Computed values

Compound  Space group  System  Method  Remark  Result  measured
K2As3  #69  -  r2SCAN meta-GGA  -  lattice constant a 8.758 Å; lattice constant b 9.821 Å; lattice constant c 14.85 Å  -
InAl4PSb4  #82  Bi-on-Sb substitution (Bi_Sb), substituted fraction x = 1/12  r2SCAN meta-GGA  -  lattice constant a 9.648 Å; lattice constant c 6.114 Å; mean distance from the doped site to its 4 nearest neighbours 2.763 Å; change in volume per atom 0.561 %  -
nickel germanate  #141  In-on-Ge substitution (In_Ge), substituted fraction x = 1/4  DFT (PBEsol)  -  net spin moment of the cell 15 μB; largest spin moment on one atom 1.506 μB  -
In2GaAlAs4  #156  Ge-on-In substitution (Ge_In) (site 1 of 2), substituted fraction x = 1/8  r2SCAN meta-GGA  -  lattice constant a 4.149 Å; lattice constant c 13.66 Å; mean distance from the doped site to its 4 nearest neighbours 2.517 Å; change in volume per atom -0.577 %  -
V4CuTe8  #216  -  r2SCAN meta-GGA  -  net magnetic moment 0.53 μB per atom  -
Pb5CdSe3Te3  #1  Bi-on-Te substitution (Bi_Te) (next to 1 Cd and 5 Pb), substituted fraction x = 1/6  vdW-DF2  doubtful: it includes the strain energy of another functional's geometry  substitution energy 1.63 eV  -
V2Pt2S3Se5  #1  -  PBEsol+DMFT  -  largest lasting moment of a d shell in the paramagnet 1.097 μB; largest instantaneous moment of a d shell 1.968 μB  -
HfNb2Si2  #127  (100) surface, 13.6 Å slab  MS0  -  density of states within about 0.2 eV of the Fermi level 0.585 states/eV per atom  -
CsRbCaCl4  #107  (100) surface, 5.3 Å slab  GAM  -  calculated smallest direct gap 4.966 eV  -
HfNi4P2  #136  -  r²SCAN+rVV10  -  calculated band gap 0.00 eV  -
Sr2CaSe3  #63  -  DFT (PBEsol)  doubtful  mean electron effective mass 0.50 electron masses  -
Ag2CuGa2  #107  -  HSE06 hybrid DFT  -  density of states within about 0.4 eV of the Fermi level 0.272 states/eV per atom  -
tetragonal perovskite SRO  #140  Ge-on-O substitution (Ge_O) (6-fold site), substituted fraction x = 1/24  r2SCAN meta-GGA  -  density of states within about 0.4 eV of the Fermi level 0.275 states/eV per atom; spin polarisation near the Fermi level -77.44 %; net spin moment of the cell 14.05 μB; largest spin moment on one atom 1.282 μB  -
Mg5PdAg4  -  (101)-oriented film, thickness ≈ 13 Å, indexed as {510} in the underlying cubic cell, Li substituted for the outermost Ag  HSE06 hybrid DFT  -  density of states within about 0.2 eV of the Fermi level 0.276 states/eV per atom  -
lonsdaleite germanium  -  substitutional Au impurity (Au_Ge), substituted fraction x = 1/48  DFT (PBEsol)  -  substitution energy 1.00 eV  -
YAu2Si2  #139  -  r2SCAN meta-GGA  -  lattice constant a 4.258 Å; lattice constant c 10.15 Å  a = 4.23, c = 10.18 Å (ThCr2Si2 type, X-ray powder diffraction)
ZrPd4Zn5  #123  (110) surface, 8.7 Å slab  r2SCAN meta-GGA  -  density of states within about 0.2 eV of the Fermi level 0.489 states/eV per atom  -
ordered TaTe1.25S0.75  #6  -  DFT-LDA  -  density of states within about 0.4 eV of the Fermi level 0.584 states/eV per atom  -
Mg2Pd2Ga3  -  (001)-oriented film, with a thickness of about 12 Å, orientation given in the ordered crystal's own axes  DFT (PBEsol)  -  calculated band gap 0.00 eV  -
CsCo2P2  #139  (100) surface, 7.3 Å slab  DFT-LDA  -  work function 3.71 eV  -
SrBeAsH  #129  neutral H vacancy (V_H), vs. pure elements, 32 atoms/cell  HSE06 hybrid DFT  doubtful: it includes the strain energy of another functional's geometry  formation energy 1.58 eV  -
orthorhombic copper germanium selenide  -  As-on-Se substitution (As_Se) (next to 3 Cu and 1 Ge), substituted fraction x = 1/15  r2SCAN meta-GGA  -  lattice constant a 3.946 Å; lattice constant b 11.75 Å; lattice constant c 5.570 Å; mean distance from the doped site to its 4 nearest neighbours 2.338 Å; change in volume per atom -0.235 %  -
CsLaTe2  #166  -  DFT (PBEsol)  -  lowest optical phonon at the zone centre (negative if imaginary) 51.02 cm⁻¹  -
PdNi2B  #63  (010) surface, 8.3 Å slab  r²SCAN+rVV10  -  density of states within about 0.2 eV of the Fermi level 0.651 states/eV per atom  -
MgLaGa2Al  #119  neutral antisite Al on the Mg sublattice (Al_Mg), vs. pure elements, 25 atoms/cell  BLYP  doubtful: it includes the strain energy of another functional's geometry  formation energy -0.05 eV  -
SrPb4Se2S3  Immm  -  DFT (PBEsol)  -  volume 27.0 Å³ per atom  -
Zn6S3Se2Te  #8  neutral S vacancy (V_S) (site 1 of 3), 36-site supercell  HSE06 hybrid DFT  -  calculated widest gap near the Fermi level 2.086 eV; calculated gap between filled and empty levels 2.086 eV  -
Ta2AgCuAl2  #6  Nb-on-Ta substitution (Nb_Ta) (next to 2 Ag, 7 Al, 3 Cu and 4 Ta), substituted fraction x = 1/12  r2SCAN meta-GGA  doubtful: the average over energy may be far from the value at the Fermi level itself, and can even change the other way  density of states within about 0.4 eV of the Fermi level 0.572 states/eV per atom  -
Au3Ag2In  #59  neutral antisite In on the Ag sublattice (In_Ag), vs. pure elements, 24 atoms/cell  PET-OMat-S (machine-learned potential)  -  formation energy 0.03 eV  -
rhombohedral LaCuO3  -  Pb-on-Cu substitution (Pb_Cu), substituted fraction x = 1/8  r2SCAN meta-GGA  -  density of states within about 0.4 eV of the Fermi level 0.261 states/eV per atom  -
TiTa3O6  #148  neutral interstitial H atom (H_i), 40-site supercell  DFT-LDA  doubtful: the moment doesn't fit the electron count, so bands are partly filled on this k-mesh  net spin moment of the cell 0.572 μB; largest spin moment on one atom 0.115 μB  -
D019 Fe3Ge  -  (10-10) surface, 4.4 Å slab  HSE06 hybrid DFT  -  density of states within about 0.2 eV of the Fermi level 0.362 states/eV per atom; spin polarisation near the Fermi level -39.97 %; largest spin moment on one atom 2.966 μB  -